ZnMgFeH₆ (F4̄3m) | GGA-PBEsol (remark: doubtful) | lowest zone-center optical phonon frequency (negative if imaginary): -67.64 cm^-1
tetragonal CsAuCl3 perovskite (I4/mmm), +1.6% uniaxial strain along [001] | GLLB-SC | computed minimum direct band gap: 1.058 eV
Zr₂NbWC₄ (C2/m), +2.4% uniaxial strain along [100] | PET-OMat-S (machine-learned potential) | cell volume per atom: 12 Å3/atom
ZrCoBi (F-43m) | r²SCAN (remark: without LO-TO splitting) | highest Γ-point phonon frequency: 219 cm^-1
SnSi₃ (P3m1) | PW91 | cell volume per atom: 24 Å3/atom
Cs₂NaCoF₆ (R3̄m) | GGA-PBEsol | total magnetic moment per atom: 0.4 Bohr magnetons per atom
LaMnF₇ (P2₁) | PBE+U | cell volume per atom: 16 Å3/atom
magnesium germanium nitride (MgGeN₂) (R3̄m), +1% biaxial strain in the (0001) plane | vdW-DF-C09 | cell volume per atom: 10 Å3/atom
VTi3Si2Ge2 (Pm), +1.2% biaxial strain in the (010) plane | SevenNet-0 (machine-learned potential) | cell volume per atom: 15 Å3/atom
NbW₂CN₂ (P6̄m2), +2.4% uniaxial strain along [0001], other dimensions held | LDA | mean distance to the closest neighbouring atom: 2.196 angstrom | shortest Nb nearest-neighbour distance: 2.243 angstrom | maximum first-shell bond length around niobium: 2.243 angstrom
MgCdZnO₃ (P3m1), +1.5% uniaxial strain along [0001] | GGA-PBE (remark: without LO-TO splitting) | highest Γ-point phonon frequency: 558 cm^-1
NbSnS₄ (P3̄m1) | PBE+D3(BJ) | ΔEf: -0.8 eV atom⁻¹
Ba₂SI₂ (Ibam) | HSE06@PBE | computed bandgap: 3.7 eV
Al2SeS (P-6m2), on the lattice of Ga2SeS | PBE+D3(BJ) (remark: without LO-TO splitting) | highest Γ-point phonon frequency: 478 cm^-1
Ho₄Co₇Si₂ (Pbam) | GGA-PBE | a-axis lattice constant: 6.582 angstrom | length of lattice vector b: 16.15 angstrom | unit-cell parameter c: 3.858 angstrom
Ta₃Ga (Pm3̄n) | BLYP | average DOS within approximately ±0.2 eV of the Fermi level: 1.480 states/eV per atom